DFT results

Crystal & Case & Theory & Q$_{Bader}$ of Hf (ground state) [e] & Final-state Bader charge of Hf, including the core-hole charge [e] & Highest minus lowest initial-state Hf 4f7/2 core-level shift (CLS) among like atoms [eV] \\
\hline
bare monoclinic HfO2(-111) & surface Hf atom (bonded to 6 O; 1.4 Å below the surface's top heavy atom; one of 9 alike) & r²SCAN on r²SCAN+rVV10 geometries & 2.61 & 2.74 & 0.40 \\